Calculated properties

GaHgNaO4Zn in I-4, #82; MACE-MPA-0+D3(BJ) (machine-learned potential); ΔH_f: -1.50 eV/atom
CaCl8MgSr2 in Immm, #71; HSE; ΔH_f: -2.41 eV/atom
BIr in Pnma, #62; OFR2 (remark: doubtful); ΔH_f: -0.23 eV/atom
CaO8P2Zr in C2/m, #12; BEEF-vdW; ΔH_f: -2.86 eV/atom
BCIn2Ni2Rh4 in I4/mmm, #139; HSE; ΔH_f: -0.39 eV/atom
IrSi in P2_1/c, #14; SevenNet-l3i5 (machine-learned potential); ΔH_f: -0.63 eV/atom [experiment: IrSi (Pnma): formation enthalpy -128 kJ/mol (298 K)]
orthorhombic LaLuO3; OFR2 (remark: doubtful: it includes the strain energy of another functional's geometry); ΔH_f: -3.62 eV/atom
CaY3 in P6_3/mmc, #194; GGA-PBEsol; ΔH_f: 0.11 eV/atom
MnRh3Sc2 in Cmmm, #65; r2SCAN+rVV10; ΔH_f: -0.91 eV/atom
C3Lu4NY4 in C2/m, #12; HSE; ΔH_f: -0.64 eV/atom
Sc3Pd2Cu in P-3m1; r2SCAN+SOC (remark: doubtful: it includes the strain energy of another functional's geometry); ΔH_f: -0.72 eV/atom
Rb2VSe5 in C2; r²SCAN (remark: not the ground state); ΔH_f: -0.92 eV/atom
Hg2Zn3S4Se in Cm; r2SCAN+D4 (remark: doubtful: it includes the strain energy of another functional's geometry); ΔH_f: -0.68 eV/atom
Ga5Ge in Cmmm, #65; SevenNet-0 (machine-learned potential); ΔH_f: 0.06 eV/atom
GaTiZnZr in I-4m2, #119; vdW-DF2 (remark: doubtful: it includes the strain energy of another functional's geometry); ΔH_f: -0.21 eV/atom
B12Zr in Fm-3m, #225; r2SCAN+SOC; ΔH_f: -0.23 eV/atom